DFT-PBEsol predicts that neutral interstitial scandium (Scᵢ) in AlCOSc in P6₃mc (32-atom cell) has a maximum host-atom displacement of 0.245 Å. PBE+D3(BJ) predicts that neutral interstitial tantalum (Taᵢ) in Nb₃Se₈Ta in P3m1 (36-atom cell) has a maximum host-atom displacement of 0.175 Å. DFT-PBEsol gives a neutral oxygen monovacancy (VO) (site 1 of 3) in AlBaLaO₄ in I4mm (35-atom cell) a maximum host-atom displacement of 0.062 Å. DFT-PBEsol predicts that a neutral H interstitial in GaB2As3 in P3m1 (24-atom cell) has a maximum host-atom displacement of 0.423 Å. DFT-PBEsol predicts that a neutral O interstitial in MgGeN2 in P3m1 (under +1.6% of biaxial strain in the (0001) plane (on the ordered crystal's own axes), 36-atom cell) has a maximum host-atom displacement of 0.603 Å. DFT-PBE predicts that a neutral germanium monovacancy (VGe) (site 3 of 7) in Ge₇S₂SeTe₄ in Cm (42-atom cell) has a maximum host-atom displacement of 0.345 Å. rev-vdW-DF2 gives a neutral Ge interstitial in Sc2Ge2Te5 in P-3m1 (36-atom cell) a maximum host-atom displacement of 0.243 Å. DFT-PBE gives neutral oxygen at an interstitial site (Oᵢ) in C₂NbTa in R-3m (28-atom cell) a maximum host-atom displacement of 0.330 Å.